| Formula | Space group | Method | Remark | Energy of mixing from SnGe3Se3Te and SnGe3Se3S in the Amm2 structure [meV/atom] |
|---|---|---|---|---|
| Sn₂Ge₆Se₆TeS | Imm2, No. 44 | BEEF-vdW | doubtful: the cell and its end members may not have kept one structure | 3.520 |